When FeSn2 (space group I4/mcm) is calculated with r2SCAN, the bulk modulus B is 82 GPa.

We ran r2SCAN on Pd7Zn3 (space group P4/mmm) (spin-orbit: if heavy) and found that its r2SCAN square-wire resistivity ρ (w = 8 nm, T = 300 K, any SOC correction included) is 11.2 μΩ·cm.

We ran HSE06, on the structure from r2SCAN+U on Na4SrFe3(PO4)4 (space group Pm) and found that its optical dielectric constant is 2.76.

When Zn7CoTe8 (space group P-4m2) is calculated with r2SCAN+rVV10, the density ρ is 5.74 g cm⁻³, the decomposition energy (negative if stable) is 25 meV/atom and the cohesive energy is 2.76 eV atom⁻¹.

When K2In2BiSb (space group P4/nmm) is calculated with r2SCAN+rVV10, for the best-conducting or the mean polarisation (remark: above a zero of ε1 at 1.16 eV that is too damped to count), the lowest plasmon energy ħω_p (highest-conductivity or averaged polarization) is 10.19 eV.

We ran Boltzmann equation in r2SCAN, with Be's mass set to 65.4 on ZnBeO2 (space group I-42d) (temperature: 300, mass of: Be, mass: 65.4) and found that its directionally averaged κ_L at 300 K from the r2SCAN phonon BTE with one element's mass altered is 29.79 W/m-K, its phonon thermal conductivity κ_ph in the highest-κ direction at 300 K, from the Boltzmann equation with r2SCAN and a modified mass for one element is 31.68 W/m-K, its r2SCAN BTE phonon thermal conductivity κ_ph in the direction of poorest heat conduction at 300 K, with one element assigned a different mass is 26.00 W/m-K, its ratio of maximum to minimum directional lattice thermal conductivity at 300 K from the Boltzmann transport equation with r2SCAN and an altered atomic mass for one element is 1.22, its isotopically pure average lattice thermal conductivity at 300 K (r2SCAN, BTE, one element's mass changed) is 31.08 W/m-K and its average phonon linewidth-to-frequency ratio at 300 K from the r2SCAN Boltzmann transport equation with the mass of one element modified is 1.21 %.

When the (1 0 4) surface plane of Th3RuAsO5 (space group P4/nmm) is calculated with r2SCAN, the vacuum work function is 3.0 eV.

We ran r2SCAN, for the best-conducting or the mean polarisation on Al3CrZr24N32 (space group Pm-3m) (wavelength: 555, thickness: 200) and found that its lowest plasmon energy ħω_p (highest-conductivity or averaged polarization) is 1.94 eV.

When Ag2InGaTe2Se2 (space group P1) is calculated with r2SCAN, the cell volume per atom is 29 Å³/atom.

When RbPd2P2 (space group P4/mmm) is calculated with r2SCAN, the magnetic moment per atom is 0.0 μB/atom.

We ran r2SCAN+U on NiB4O7 (space group Ama2) and found that its bulk modulus B is 216 GPa.

When CaNd3Sc4Te8 (space group P63mc) is calculated with r2SCAN (remark: 4f levels left out), the theoretical band gap E_g is 0.0 eV.

When LaOI (space group P4/nmm) is calculated with r2SCAN+rVV10, the density ρ is 5.94 g cm⁻³, the decomposition energy (negative if stable) is -183 meV/atom and the cohesive energy is 5.95 eV atom⁻¹.

When In5SnIrSi2O8S (space group I4) is calculated with r2SCANh, the optical dielectric constant is 6.01, the wavenumber of the lowest optical phonon at the Γ point is -73 cm⁻¹ and the maximum phonon frequency ω_max at Γ (with NAC) is 928 cm⁻¹.

We ran r2SCAN+rVV10 on Mg6Zr2Zn (space group I4/mmm) and found that its magnetic moment per atom is 0.0 μB/atom.

We ran r2SCAN on oP10-FeB4 (species: O2) and found that its energy release (−ΔE) on reactive uptake of O2 is 10.54 eV per molecule and its first-step gravimetric O2 capacity is 8.1 %.